compound	symmetry	system	functional	electron affinity [eV]
Ga4NP2Sb (11-20) surface	P3m1	7.6 Å thin film	DFT (PBEsol)	4.20